First-principles data

- Si(111) with one Cl on each top Si atom, etch step (*Si)2SiCl2 → the surface without it + SiCl2(g) (SiCl2 leaving; once the site has reacted with 1 Cl2), 1.15 nm^2 surface supercell: r2SCAN+rVV10 (remark: a structure isn't fully relaxed; an adsorbed atom starts beneath the surface; includes the strain of a crowded layer; its electronic state is in doubt) Si-Si distance at the transition state (a bond that the reaction breaks, shorter of two) 3.06 Å, Si-Si distance at the transition state (a bond that the reaction breaks, longer of two) 3.50 Å, lower-bound estimate of the imaginary harmonic frequency at the transition state 99 1/cm
- V_Si near the interface of Hf0.5Zr0.5O2-capped SiO2 on Si(001), on the Si side, 7.2 Å from interface 1 (SiO2 on the top (001) face of Si), site with 4 Si nearest neighbors: DFT-r2SCAN (remark: one site in one model; shallow levels aren't counted; a nearby site is lower; a lower state of another sort isn't counted; the defect moves or rebonds away from this site) energetically favored charge state with EF at the VBM of silicon 1 e, stable defect charge at the n-type limit of the Si gap (EF = E_CBM) -2 e
- gas-phase dissociation MgCp2(OH2) → MgCp(OH2) + Cp: PBE0-D3(BJ)//ωB97X-D3(BJ) (remark: not checked against measurements) ΔE_diss(0 K) 3.23 eV
- a-In-Ga-O (cation ratio In:Ga = 3:1), O atom (bonded to 4 In; 3.14 Å from the defect) at an O vacancy holding two H (charge +2; as one H on metal and a hydroxyl; the missing O was bonded to 4 In; nearest metals In at 2.2 Å, In at 2.2 Å, In at 2.2 Å, In at 2.7 Å and In at 3.8 Å): HSE06 on r2SCAN geometries (remark: such values missed their lab check; a learned potential made the glass; the sign means little, as η is near 1) NQCC C_Q for ¹⁷O 1.88 MHz